Within r²SCAN+rVV10, a surface Zr atom (bonded to 8 O; 1.9 Å below the adsorbate-free surface's top heavy atom) beside intact adsorbed BF3 on surface-hydroxylated m-ZrO2(-111) (4.5 OH_br/nm²) (adsorbate coverage of 0.75 per nm²) (remark: a bond of the surface opens) is found to have a smallest bonded Zr–O distance of 2.07 Å and a d_max(Zr–O) of 2.34 Å.